| Compound | Symmetry | Method | Result | lab value |
|---|---|---|---|---|
| alpha-LiIO3 | - | r2SCAN | mass per unit volume 4.52 g cm⁻³; ΔE vs. competing phases -66 meV per atom; cohesive energy 3.27 eV/atom | density 4.488 g/cm³ (α, single crystal) |
| Bi2InSe4Cl | R3m | r²SCAN+rVV10 | mass per unit volume 6.52 g cm⁻³; ΔE vs. competing phases 15 meV per atom; cohesive energy 3.13 eV/atom | - |
| trigonal YSb2O6 | P-31m, #162 | PBEsol | mass per unit volume 5.85 g cm⁻³; total DOS at the Fermi energy 0.44 per eV per atom | - |
| rhombohedral MgB2O4 | R-3, #148 | r2SCAN | mass per unit volume 3.12 g cm⁻³; ΔE vs. competing phases 99 meV per atom; cohesive energy 6.30 eV/atom | - |